transition-state theory on r2SCAN+rVV10 predicts that a single Cl adatom on W(100) (remark: this method missed its lab check on barriers; a lower route may have been missed; the slab's magnetism may be an artefact) has a single-path hopping rate in the second most favourable direction at 25 °C of 830000 s⁻¹, a single-path hopping rate in the second most favourable direction at 100 °C of 2e+07 s⁻¹, a single-path hopping rate in the second most favourable direction at 250 °C of 7.9e+08 s⁻¹ and a single-path hopping rate in the second most favourable direction at 400 °C of 6e+09 s⁻¹.